{"compound": "Mg3O14Si4V2", "space_group": "C2/c, #15", "method": "r²SCAN+U shifted to the HSE06 gap", "threshold energy for direct absorption of 1 per micrometer [eV]": 3.26, "calculated onset energy in excess of the band gap E_g [eV]": 0.21, "threshold energy for direct absorption of 10 per micrometer [eV]": 3.31, "coefficient of direct absorption for 589 nm light [per μm]": 0.00, "ideal PCE at 0.5 μm absorber thickness (direct transitions only) [%]": 2.4}
{"compound": "As2GeO4", "space_group": "P21/c, #14", "method": "r²SCAN shifted to the HSE06 gap", "threshold energy for direct absorption of 1 per micrometer [eV]": 4.25, "calculated onset energy in excess of the band gap E_g [eV]": 0.27, "threshold energy for direct absorption of 10 per micrometer [eV]": 4.63, "coefficient of direct absorption for 589 nm light [per μm]": 0.00, "ideal PCE at 0.5 μm absorber thickness (direct transitions only) [%]": 0.0}